Computed values

At the r2SCAN meta-GGA level, La₈PtAg₂ [C2/m, No. 12] shows an Ag 4d electron count per atom (filled states) of 9.7 and an occupied Ag 4d band centre relative to EF of -5.14 eV. At the r2SCAN meta-GGA level, Rh₂SnSb [P2₁/m, No. 11] shows a Sb 5s electron count per atom (filled states) of 1.6, an occupied Sb 5s band centre relative to EF of -10.14 eV, a Sb 5p electron count per atom (filled states) of 3.1 and an occupied Sb 5p band centre relative to EF of -4.11 eV. According to r2SCAN meta-GGA, Sc₂MgIr₂ [Immm, No. 71] has a Sc 3d electron count per atom (filled states) of 1.8, an occupied Sc 3d band centre relative to EF of -2.42 eV, an Ir 5d electron count per atom (filled states) of 8.3 and an occupied Ir 5d band centre relative to EF of -2.71 eV. According to r2SCAN meta-GGA, LaRuIn₅ [P4/mmm, No. 123] has a La 5d electron count per atom (filled states) of 2.5, an occupied La 5d band centre relative to EF of -2.18 eV, a La 4f electron count per atom (filled states) of 0.1, an occupied La 4f band centre relative to EF of -1.25 eV, a Ru 4d electron count per atom (filled states) of 7.6 and an occupied Ru 4d band centre relative to EF of -1.70 eV. According to r2SCAN meta-GGA, BaIn6 [Cmcm] has a Ba 5p electron count per atom (filled states) of 5.9, an occupied Ba 5p band centre relative to EF of -14.19 eV, an In 5s electron count per atom (filled states) of 1.2, an occupied In 5s band centre relative to EF of -5.52 eV, an In 5p electron count per atom (filled states) of 2.1 and an occupied In 5p band centre relative to EF of -2.86 eV. At the r²SCAN+rVV10 level, Cs₃LaAc₂S₆ [C2/m, No. 12] shows a Cs 5p electron count per atom (filled states) of 6.0, a centroid of the occupied Cs 5p PDOS (E_VBM = 0) of -7.45 eV, a La 5d electron count per atom (filled states) of 1.7, a La 4f electron count per atom (filled states) of 0.2, a centroid of the occupied La 4f PDOS (E_VBM = 0) of -0.42 eV and an Ac 6d electron count per atom (filled states) of 1.7. At the r2SCAN meta-GGA level, K₂LiSbO₄ [I4̄, No. 82] shows a K 3p electron count per atom (filled states) of 6.0, a centroid of the occupied K 3p PDOS (E_VBM = 0) of -11.40 eV, a Sb 5s electron count per atom (filled states) of 0.7, a centroid of the occupied Sb 5s PDOS (E_VBM = 0) of -6.10 eV, a Sb 5p electron count per atom (filled states) of 1.2 and a centroid of the occupied Sb 5p PDOS (E_VBM = 0) of -2.75 eV. According to r²SCAN+rVV10, BaCuSe₂ [P4/nmm, No. 129] has a Ba 5p electron count per atom (filled states) of 6.0, an occupied Ba 5p band centre relative to EF of -12.66 eV, a Cu 3d electron count per atom (filled states) of 9.6, an occupied Cu 3d band centre relative to EF of -2.63 eV, a Se 4p electron count per atom (filled states) of 5.1 and an occupied Se 4p band centre relative to EF of -2.46 eV. At the r²SCAN+rVV10 level, C₂₀H₁₈Br₂O₄ [P1̄, No. 2] shows a C 2p electron count per atom (filled states) of 2.7, a centroid of the occupied C 2p PDOS (E_VBM = 0) of -4.68 eV, a H 1s electron count per atom (filled states) of 0.7, a centroid of the occupied H 1s PDOS (E_VBM = 0) of -5.35 eV, an O 2p electron count per atom (filled states) of 4.4 and a centroid of the occupied O 2p PDOS (E_VBM = 0) of -3.59 eV. According to r²SCAN+U, MgMnV(PO₄)₂F₂ [P1, No. 1] has an O 2p electron count per atom (filled states) of 5.1, a centroid of the occupied O 2p PDOS (E_VBM = 0) of -4.52 eV, a F 2p electron count per atom (filled states) of 5.7 and a centroid of the occupied F 2p PDOS (E_VBM = 0) of -5.39 eV. At the r²SCAN+U+rVV10 level, Bi₂CoO₃(SO₄) [Pbcm, No. 57] shows a S 3p electron count per atom (filled states) of 1.2, a centroid of the occupied S 3p PDOS (E_VBM = 0) of -7.08 eV, an O 2p electron count per atom (filled states) of 5.0 and a centroid of the occupied O 2p PDOS (E_VBM = 0) of -3.43 eV. According to r2SCAN meta-GGA, YZn₂Al₃ [C2/m, No. 12] has an Y 4d electron count per atom (filled states) of 2.6, an occupied Y 4d band centre relative to EF of -2.31 eV, a Zn 3d electron count per atom (filled states) of 9.9, an occupied Zn 3d band centre relative to EF of -7.83 eV, an Al 3p electron count per atom (filled states) of 2.5 and an occupied Al 3p band centre relative to EF of -3.70 eV. At the r2SCAN meta-GGA level, Cu₃Al₂ [R3̄m, No. 166] shows a Cu 3d electron count per atom (filled states) of 9.7, an occupied Cu 3d band centre relative to EF of -4.05 eV, an Al 3p electron count per atom (filled states) of 2.7 and an occupied Al 3p band centre relative to EF of -4.54 eV. At the r2SCAN meta-GGA level, CsZn₂HP₂O₈ [Cmce, No. 64] shows a Cs 5p electron count per atom (filled states) of 6.0, a centroid of the occupied Cs 5p PDOS (E_VBM = 0) of -5.67 eV, a Zn 3d electron count per atom (filled states) of 9.9, a centroid of the occupied Zn 3d PDOS (E_VBM = 0) of -3.93 eV, a H 1s electron count per atom (filled states) of 0.4 and a centroid of the occupied H 1s PDOS (E_VBM = 0) of -7.37 eV. According to r²SCAN+U, Ce₆OsBr₁₀ [P1̄, No. 2] has a Br 4p electron count per atom (filled states) of 5.3 and a centroid of the occupied Br 4p PDOS (E_VBM = 0) of -4.87 eV. At the r2SCAN meta-GGA level, Sr6MgIn [I4/mmm] shows an In 5s electron count per atom (filled states) of 1.7, an occupied In 5s band centre relative to EF of -5.06 eV, an In 5p electron count per atom (filled states) of 3.6 and an occupied In 5p band centre relative to EF of -1.02 eV. According to r2SCAN meta-GGA, MgTa₂Pd₉ [I4/mmm, No. 139] has a Ta 5d electron count per atom (filled states) of 3.6, an occupied Ta 5d band centre relative to EF of -3.36 eV, a Pd 4d electron count per atom (filled states) of 9.3 and an occupied Pd 4d band centre relative to EF of -3.26 eV. At the r²SCAN+rVV10 level, C₃H₄N₂O₂ [C2/c, No. 15] shows a C 2p electron count per atom (filled states) of 2.2, a centroid of the occupied C 2p PDOS (E_VBM = 0) of -5.60 eV, a H 1s electron count per atom (filled states) of 0.6, a centroid of the occupied H 1s PDOS (E_VBM = 0) of -6.30 eV, an O 2p electron count per atom (filled states) of 4.7 and a centroid of the occupied O 2p PDOS (E_VBM = 0) of -2.92 eV. At the r2SCAN meta-GGA level, K₃YAc₂O₆ [C2/m, No. 12] shows an Ac 5f electron count per atom (filled states) of 0.5, a centroid of the occupied Ac 5f PDOS (E_VBM = 0) of -0.99 eV, an O 2p electron count per atom (filled states) of 5.0 and a centroid of the occupied O 2p PDOS (E_VBM = 0) of -1.04 eV. At the r2SCAN meta-GGA level, Sn3GeO8 [Immm] shows a Ge 4p electron count per atom (filled states) of 1.0, a centroid of the occupied Ge 4p PDOS (E_VBM = 0) of -4.60 eV, an O 2p electron count per atom (filled states) of 5.0 and a centroid of the occupied O 2p PDOS (E_VBM = 0) of -2.67 eV. At the r2SCAN meta-GGA level, Hf₄Bi₂SbAs [P3̄m1, No. 164] shows a Sb 5s electron count per atom (filled states) of 1.4, an occupied Sb 5s band centre relative to EF of -10.74 eV, a Sb 5p electron count per atom (filled states) of 3.7, an occupied Sb 5p band centre relative to EF of -4.06 eV, an As 4s electron count per atom (filled states) of 1.4 and an occupied As 4s band centre relative to EF of -12.34 eV. According to r2SCAN meta-GGA, AuBe5-type ZrNi₅ has a Zr 4d electron count per atom (filled states) of 3.3, an occupied Zr 4d band centre relative to EF of -2.78 eV, a Ni 3d electron count per atom (filled states) of 8.8 and an occupied Ni 3d band centre relative to EF of -2.05 eV. At the r²SCAN+rVV10 level, BaAgAsTe3 [P21/m] shows an Ag 4d electron count per atom (filled states) of 9.9, a centroid of the occupied Ag 4d PDOS (E_VBM = 0) of -4.19 eV, a Ba 5p electron count per atom (filled states) of 6.0, a centroid of the occupied Ba 5p PDOS (E_VBM = 0) of -13.67 eV, an As 4s electron count per atom (filled states) of 2.0 and a centroid of the occupied As 4s PDOS (E_VBM = 0) of -10.69 eV. At the r2SCAN meta-GGA level, Ti₂Au₂In [P4/mbm, No. 127] shows an In 5p electron count per atom (filled states) of 2.6 and an occupied In 5p band centre relative to EF of -3.41 eV. At the r2SCAN meta-GGA level, Sc3Pd4In2 [P-3m1] shows a Sc 3d electron count per atom (filled states) of 1.8, an occupied Sc 3d band centre relative to EF of -2.20 eV, a Pd 4d electron count per atom (filled states) of 9.3, an occupied Pd 4d band centre relative to EF of -3.42 eV, an In 5s electron count per atom (filled states) of 1.2 and an occupied In 5s band centre relative to EF of -6.18 eV. According to r2SCAN meta-GGA, Ba4SnBi [I41/amd] has a Bi 6s electron count per atom (filled states) of 1.8, an occupied Bi 6s band centre relative to EF of -10.63 eV, a Bi 6p electron count per atom (filled states) of 4.9 and an occupied Bi 6p band centre relative to EF of -2.21 eV. At the r²SCAN+rVV10 level, CsRbAs₂S₄ [C2, No. 5] shows a Cs 5p electron count per atom (filled states) of 6.0, a centroid of the occupied Cs 5p PDOS (E_VBM = 0) of -7.72 eV, a Rb 4p electron count per atom (filled states) of 6.0, a centroid of the occupied Rb 4p PDOS (E_VBM = 0) of -10.61 eV, an As 4s electron count per atom (filled states) of 1.8 and a centroid of the occupied As 4s PDOS (E_VBM = 0) of -10.07 eV. At the r2SCAN meta-GGA level, Ba2GeSi [Amm2] shows a Ba 5p electron count per atom (filled states) of 6.0, an occupied Ba 5p band centre relative to EF of -14.19 eV, a Ge 4s electron count per atom (filled states) of 1.6, an occupied Ge 4s band centre relative to EF of -8.33 eV, a Ge 4p electron count per atom (filled states) of 3.6 and an occupied Ge 4p band centre relative to EF of -2.33 eV. At the r2SCAN meta-GGA level, Fe₄P₆ON₁₂ [I4̄3m, No. 217] shows a Fe 3d electron count per atom (filled states) of 6.3, a centroid of the occupied Fe 3d PDOS (E_VBM = 0) of -3.13 eV, a P 3p electron count per atom (filled states) of 1.3, a centroid of the occupied P 3p PDOS (E_VBM = 0) of -8.35 eV, an O 2p electron count per atom (filled states) of 5.2 and a centroid of the occupied O 2p PDOS (E_VBM = 0) of -5.95 eV. At the r2SCAN meta-GGA level, InCm2SbO7 [Imma] shows an In 5s electron count per atom (filled states) of 0.5, a centroid of the occupied In 5s PDOS (E_VBM = 0) of -5.37 eV, an In 5p electron count per atom (filled states) of 0.7, a centroid of the occupied In 5p PDOS (E_VBM = 0) of -3.81 eV, a number of electrons in occupied 6d states per curium atom of 1.1 and an occupied Cm 6d band center relative to the VBM of -3.48 eV. At the r²SCAN+rVV10 level, SbAs2P [R3m] shows a Sb 5s electron count per atom (filled states) of 1.8, an occupied Sb 5s band centre relative to EF of -9.63 eV, a Sb 5p electron count per atom (filled states) of 2.9, an occupied Sb 5p band centre relative to EF of -4.48 eV, an As 4s electron count per atom (filled states) of 1.8 and an occupied As 4s band centre relative to EF of -11.28 eV. At the r²SCAN+rVV10 level, Y₆Si₂Te₃S [C2/m, No. 12] shows a Te 5p electron count per atom (filled states) of 4.6, an occupied Te 5p band centre relative to EF of -3.94 eV, a S 3p electron count per atom (filled states) of 4.7 and an occupied S 3p band centre relative to EF of -5.18 eV.